HSE06 predicts that the oxygen-hydrogen pair (O_N–H_i) in wurtzite gallium(III) nitride (lowest formation energy configuration for each q) (remark: the pair may not be bound; not checked against measurements) has a shift of the defect formation energy on -1.5% hydrostatic volume change, q = +2, Fermi level pinned at the valence band maximum of 100 meV, a shift of the defect formation energy on +1.5% hydrostatic volume change, q = +2, Fermi level pinned at the valence band maximum of -101 meV, a ΔE_form (-2% biaxial strain, (001) plane, q = +2, E_F at VBM) of 296 meV, a ΔE_form (+2% biaxial strain, (001) plane, q = +2, E_F at VBM) of -68 meV, a change in defect formation energy at -1% strain under uniaxial stress along [100] for charge state +2, most favorable orientation, Fermi level at the VBM of 104 meV and a change in defect formation energy at +1% strain under uniaxial stress along [100] for charge state +2, most favorable orientation, Fermi level at the VBM of -12 meV.
HSE06 predicts that a hafnium atom occupying an aluminum lattice site (Hf_Al) in theta-aluminium oxide (lowest formation energy configuration for each q) (remark: the supercell may bias an open shell's anisotropy; not checked against measurements) has a change in defect formation energy at -1.5% volumetric strain under hydrostatic deformation, charge state 0 of 231 meV, a change in defect formation energy at +1.5% volumetric strain under hydrostatic deformation, charge state 0 of -226 meV, a formation enthalpy change of the defect in charge state 0 with -2% equibiaxial strain in the (001) plane of 572 meV, a formation enthalpy change of the defect in charge state 0 with +2% equibiaxial strain in the (001) plane of -570 meV, a strain-induced shift in formation energy for charge state q = 0, uniaxial stress along [100], ε = -1% of 72 meV and a strain-induced shift in formation energy for charge state q = 0, uniaxial stress along [100], ε = +1% of -71 meV.
HSE06 predicts that the hydrogen-hydrogen pair (H_i–H_i) in cubic yttrium(III) oxide (space group #206) (lowest formation energy configuration for each q) (remark: not checked against measurements) has a change in defect formation energy at -1.5% volumetric strain under hydrostatic deformation, charge state 0 of 75 meV, a change in defect formation energy at +1.5% volumetric strain under hydrostatic deformation, charge state 0 of -74 meV, a formation energy relative to the unstrained crystal at -2% biaxial strain in the (001) plane, most stable orientation, defect charge 0 of 40 meV, a formation energy relative to the unstrained crystal at +2% biaxial strain in the (001) plane, most stable orientation, defect charge 0 of -115 meV, a ΔE_form (-1% strain, uniaxial stress ∥ [110], q = 0, most stable orientation) of 2 meV and a ΔE_form (+1% strain, uniaxial stress ∥ [110], q = 0, most stable orientation) of -46 meV.
PBEsol gives an arsenic atom occupying a silicon lattice site (As_Si) in fluorite-type cobalt disilicide (space group #225) (remark: not checked against measurements) a ΔE^f (hydrostatic, ΔV/V_0 = -1.5%) of 50 meV, a ΔE^f (hydrostatic, ΔV/V_0 = +1.5%) of -49 meV, a formation energy shift under -2% in-plane biaxial strain on (001) of 58 meV, a formation energy shift under +2% in-plane biaxial strain on (001) of -50 meV, a formation energy relative to the unstrained crystal at -1% strain under [100] uniaxial stress of 8 meV and a formation energy relative to the unstrained crystal at +1% strain under [100] uniaxial stress of -7 meV.
HSE06 gives an interstitial vanadium atom in diamond cubic silicon (lowest formation energy configuration for each q) (remark: the spin is unsure; a doubtful electronic state) a shift of the defect formation energy on -1.5% hydrostatic volume change, q = +1, Fermi level pinned at the valence band maximum of 69 meV, a shift of the defect formation energy on +1.5% hydrostatic volume change, q = +1, Fermi level pinned at the valence band maximum of -66 meV, a ΔE_form (-2% biaxial strain, (001) plane, q = +1, E_F at VBM) of 196 meV, a ΔE_form (+2% biaxial strain, (001) plane, q = +1, E_F at VBM) of 46 meV, a formation energy relative to the unstrained crystal at -1% strain under [110] uniaxial stress, charge +1, Fermi energy at the valence band edge of 98 meV and a formation energy relative to the unstrained crystal at +1% strain under [110] uniaxial stress, charge +1, Fermi energy at the valence band edge of 14 meV.
HSE06 predicts that a nitrogen atom occupying an oxygen lattice site (N_O) in baddeleyite-type hafnium dioxide (lowest formation energy configuration for each q) (remark: the supercell may bias an open shell's anisotropy; not checked against measurements) has a shift of the defect formation energy on -1.5% hydrostatic volume change, q = +2, Fermi level pinned at the valence band maximum of 58 meV, a shift of the defect formation energy on +1.5% hydrostatic volume change, q = +2, Fermi level pinned at the valence band maximum of -72 meV, a ΔE_form (-2% biaxial strain, (001) plane, q = +2, E_F at VBM) of -40 meV, a ΔE_form (+2% biaxial strain, (001) plane, q = +2, E_F at VBM) of -102 meV, a formation energy relative to the unstrained crystal at -1% strain under [100] uniaxial stress, charge +2, Fermi energy at the valence band edge of -16 meV and a formation energy relative to the unstrained crystal at +1% strain under [100] uniaxial stress, charge +2, Fermi energy at the valence band edge of 12 meV.
HSE06 predicts that the aluminum-fluorine pair (Al_Sn–F_O) in rutile stannic oxide (space group #136) (lowest formation energy configuration for each q) (remark: the supercell may bias an open shell's anisotropy; not checked against measurements) has a shift of the defect formation energy on -1.5% hydrostatic volume change, q = +1, Fermi level pinned at the valence band maximum of -120 meV, a shift of the defect formation energy on +1.5% hydrostatic volume change, q = +1, Fermi level pinned at the valence band maximum of 107 meV, a ΔE_form (-2% biaxial strain, (001) plane, q = +1, E_F at VBM) of -180 meV, a ΔE_form (+2% biaxial strain, (001) plane, q = +1, E_F at VBM) of 91 meV, a formation energy relative to the unstrained crystal at -1% strain under [100] uniaxial stress, charge +1, Fermi energy at the valence band edge of -18 meV and a formation energy relative to the unstrained crystal at +1% strain under [100] uniaxial stress, charge +1, Fermi energy at the valence band edge of 11 meV.
HSE06 gives a silicon atom occupying an arsenic lattice site (Si_As) in zinc-blende gallium(III) arsenide (lowest formation energy configuration for each q) a shift of the defect formation energy on -1.5% hydrostatic volume change, q = -1, Fermi level pinned at the valence band maximum of -5 meV, a shift of the defect formation energy on +1.5% hydrostatic volume change, q = -1, Fermi level pinned at the valence band maximum of 3 meV, a ΔE_form (-2% biaxial strain, (001) plane, q = -1, E_F at VBM) of -90 meV, a ΔE_form (+2% biaxial strain, (001) plane, q = -1, E_F at VBM) of -134 meV, a formation energy relative to the unstrained crystal at -1% strain under [110] uniaxial stress, charge -1, Fermi energy at the valence band edge of -61 meV and a formation energy relative to the unstrained crystal at +1% strain under [110] uniaxial stress, charge -1, Fermi energy at the valence band edge of -33 meV.